DFT results

At the DFT (r2SCAN) level, a (1 0 0)-oriented surface of orthorhombic NiSi [Pmmn] (d_slab = 7.4 Å) shows a work function of 4.9 eV. Measurements on NiSi (Pnma) find a work function of 4.84 eV (approximate value).
At the DFT-PBE level, the (110) surface of HfTiC2 [P4/mmm] (4.5 Å film) shows a work function of 3.5 eV.
At the r2SCAN+rVV10 level, a (10-10) film of NiAs (~9 Å thick) shows a work function of 5.0 eV.
According to r2SCAN+D4, a (0 0 1)-oriented surface of face-centered cubic In (d_slab = 9.2 Å) has a work function of 4.1 eV. In the lab, In (I4/mmm) shows a work function of 4.1 eV (approximate).